Computed values

monoclinic CsKC$_8$N$_6$ in Cm, no. 8
functional: DFT-PBEsol
formation energy: 0.13 eV/atom

tetragonal CdZr in P4/nmm, no. 129
functional: DFT-HSE06
remark: doubtful: it includes the strain energy of another functional's geometry
formation energy: -0.13 eV/atom

monoclinic InSb$_3$STe$_5$ in Cm, no. 8
functional: PET-OMAD-S+D3(BJ) (machine-learned potential)
formation energy: -0.19 eV/atom

tetragonal CaAl$_2$Se$_4$ in I422, no. 97
functional: DFT-r2SCAN
formation energy: -1.38 eV/atom